We ran r²SCAN on the (10-10) surface of HgBi2 (P-3m1) (7.8 Å film) and found that its surface energy γ is 0.4 J/m². When the (10$\bar{1}$1) face of geikielite (MgTiO$_{3}$) (R$\bar{3}$, #148) (16.7 Å film) is calculated with MACE-MPA-0 (machine-learned potential), the surface energy γ is 1.2 J/m². When the (110) face of Sc$_{2}$PdAg (P4/mmm, #123) (14.1 Å film) is calculated with GGA-PBEsol, the surface energy γ is 1.3 J/m². We ran GGA-PBEsol on the (100) face of CsBi$_{2}$F$_{7}$ (Cmmm, #65) (14.5 Å film) and found that its surface energy γ is 0.2 J/m². When the (100) surface of Ba2TaS2Se2 (I4/mmm) (7.2 Å film) is calculated with PET-MAD-S 1.6 (machine-learned potential), the surface energy γ is 0.6 J/m². When the (10$\bar{1}$0) face of KCrS$_{2}$ (P$\bar{3}$m1, #164) (6.2 Å film) is calculated with MACE-MPA-0 (machine-learned potential), the surface energy γ is 0.4 J/m². When the (11$\bar{2}$0) face of InSnBi (P3m1, #156) (3.4 Å film) is calculated with GGA-PBEsol, the surface energy γ is 0.5 J/m². We ran HISS on the (010) face of Cu$_{2}$Ni$_{3}$Sn$_{2}$ (Cm, #8) (3.9 Å film) (remark: doubtful: it includes the strain energy of another functional's geometry) and found that its surface energy γ is 1.2 J/m².